formula	space group	system	theory	result	observed
Si7C	P3m1, trigonal	+1.6% uniaxial strain along [11-20]	Tersoff (force field)	volume 17.6 Å3/atom	-
GeSi3	Cmcm, orthorhombic	+3% uniaxial strain along [001]	r2SCAN meta-GGA	lattice constant a 7.756 angstrom; cell length b 10.86 angstrom; unit cell dimension c 4.000 angstrom; D_calc 3.093 g/cm³; average nearest-neighbour interatomic distance 2.365 angstrom; distance from germanium to the closest atom in its first coordination shell 2.406 angstrom	-
In3BAs3Bi	Amm2, orthorhombic	-	DFT (PBEsol)	lowest zone-center optical phonon frequency (negative if imaginary) 16.76 1/cm	-
hexagonal molybdenum phosphide	-	-	DFT (PBE)	lattice constant a 3.241 angstrom; unit cell dimension c 3.194 angstrom; D_calc 7.251 g/cm³; average nearest-neighbour interatomic distance 2.460 angstrom; distance from molybdenum to the closest atom in its first coordination shell 2.460 angstrom; d_max from Mo to its first coordination shell 2.460 angstrom	a = 3.23, c = 3.2 Å (WC type), density 7.34 g/cm³ (hexagonal, 298 K)
CuPt-type InGaAs2	-	-1.2% biaxial strain in the (0001) plane	PET-OMat-S (machine-learned potential)	E_strained − E_unstrained 2.692 meV per atom; mean in-plane stress σ_∥ (positive = tensile) -1.382 GPa	-
HfSn3O8	P-4m2, tetragonal	on the lattice of HfZr3O8	DFT (PBEsol)	average nearest-neighbour interatomic distance 2.046 angstrom; average of the 4 shortest interatomic distances from the Sn site 2.050 angstrom	-
SnTiO3	Pm-3m, cubic	on the lattice of SnZrO3	DFT (PBEsol)	average nearest-neighbour interatomic distance 2.235 angstrom; average of the 6 shortest interatomic distances from the Ti site 2.064 angstrom	-
CdZnSe2	P3m1, trigonal	-	DFT (PBEsol)	elastic constant C33 106.3 GPa; elastic constant C44 15.96 GPa	-